Task: estimate the optB88-vdW//rev-vdW-DF2 result for the reaction CH2NH2* → CH2* + NH2* on Si-terminated C49-TiSi2(021) (axes a < c < b) (remark: the same calculation in rev-vdW-DF2 missed its lab check).
Answer: activation barrier relative to the adsorbed reactant 1.49 eV

Q: What does rev-vdW-DF2 on r2SCAN+rVV10 geometries give for the reaction Si-H + H2S → Si-SH + H2 of one molecule with one Si-H bond in amorphous SiCN:H with a hydrogen content of 39 at.% (simulation cell Si36N22C28H54) (at one 1.5 Å bond picked for a low transition state, with the attacked Si bonded to 2 H, 1 N and 1 C, and the leaving H to 1 Si) (remark: barely checked against measurements; the glass is a bond-switching model; probably about 0.2 eV too low, to judge by coupled cluster on molecules)?
A: The relative TS energy ΔE_TS (w.r.t. the gas-phase reactant and guest-free glass) is 1.31 eV and the activation energy relative to the molecule's lowest-energy state next to the bond is 1.74 eV.

Q: What does optB88-vdW//rev-vdW-DF2 give for the surface reaction CCHNC_ads → CHC_ads + CN_ads at the Co/Si-terminated (100) surface of CoSi (remark: not checked against measurements)?
A: The reaction energy at infinite separation of the adsorbed species is 0.30 eV.

Q: What does RPBE give for the coincidence interface of Cu(111) with W(110) (matched at 10:8 surface cells, rotated by 5.3°, W strained by -0.3% and -2.3%) (remark: not checked against measurements; an idealized interface)?
A: The W_sep for cleavage within the Cu, interfacial Cu layer left on the interface is 2.26 J m⁻².

Task: estimate the harmonic transition-state theory on RPBE//rev-vdW-DF2 result for H atom transfer from adsorbed CH3CH2CH3 to the Si-terminated CoSi2(111) surface, leaving CH3CH2CH2* (remark: the reactant is unbound in this method, so this means little).
Answer: decadic logarithm of the forward rate coefficient in s⁻¹ at 200 °C -2.0, decadic logarithm of the forward rate coefficient in s⁻¹ at 300 °C 0.4 and decadic logarithm of the forward rate coefficient in s⁻¹ at 400 °C 2.2

Task: estimate the RPBE//rev-vdW-DF2 result for the reaction Zn(acac)* → Zn* + acac* on Co(0001) (acac: acetylacetonate) (remark: this method puts whole depositions too far uphill).
Answer: reaction energy at infinite separation of the adsorbed species 0.96 eV

Q: What does ωB97M-V//ωB97X-D3(BJ) give for gaseous CrO2Et (name: ethyldioxochromium) (remark: not checked against measurements)?
A: The AEA with rearrangement upon electron attachment is 2.50 eV.

Q: What does PBEsol (partly with r2SCAN force constants) + T-matrix give for Zn on C's site in 4H-SiC (P63mc) (4H polytype, hexagonal (h) C site, neutral, 2 unpaired electrons) (remark: not checked against measurements; leaves out scattering by the defect's spin or reorientation; from a small supercell, whose images affect the defect strongly; sensitive to a small gap between the defect's levels)?
A: The phonon-scattering resonance frequency f_res is 3.5 THz.

Task: estimate the r²SCAN result for sigma-5 (310)[001] symmetric tilt grain boundary in fcc Ir with Ru impurity (one solute atom per 0.94 nm²) (remark: not checked against measurements).
Answer: solute energy at the most stable free-surface site on either side of the fracture, relative to substitutional solution in bulk Ir (negative = segregates) -0.06 eV

Task: estimate the DD-PBE0 result for amorphous In-W-Zn oxide (In:W:Zn = 3:1:2) (remark: a learned potential made the glass; not checked against measurements).
Answer: electronic dielectric constant ε_∞ 3.93

Task: estimate the r²SCAN result for an O vacancy near the interface of amorphous HfO2 on amorphous Al2O3 (5.0 Å into the amorphous Al2O3 from interface 1, total charge +2, reaction: H in the O vacancy + H on a nearby anion → the vacancy + H2) (remark: one path at one site in one model; not checked against measurements).
Answer: forward energy barrier 1.18 eV, activation energy of the reverse reaction 0.30 eV and reaction energy 0.88 eV

Q: What does LAK on r2SCAN geometries give for an O atom (bonded to 1 In and 3 Zn; 3.94 Å from the defect) at interstitial H (charge -1; as a hydroxyl; nearest metals Zn at 2.5 Å, Zn at 2.5 Å, Zn at 2.6 Å, Zn at 2.6 Å and In at 2.7 Å) in amorphous In-Zn oxide (In:Zn = 1:2) (remark: such values missed their lab check; a learned potential made the glass; it may ionize in a larger cell; metals trap two of the electrons, and in HSE06 such forms are almost never as stable as charge +1; the sign means little, as η is near 1)?
A: The ¹⁷O quadrupolar coupling constant C_Q is 2.15 MHz.